Computed values

Formula  Symmetry  Theory  Remark  ΔE_mix vs. Fm-3m Cs2AgInBr6 and Fm-3m K2AgInBr6 [meV atom⁻¹]
InAgKCsBr6  No. 216  DFT-PBE  doubtful: it includes the strain energy of another functional's geometry  0.742